{"formula": "Sc3RuAg2", "sg": "P4/mmm", "xc": "r²SCAN", "formation energy [eV/atom]": -0.45}
{"formula": "Tl2HgSe2", "sg": "Pbam", "case": "(010) surface plane, film thickness 5.7 Å", "xc": "HSE06", "electron affinity [eV]": 3.39}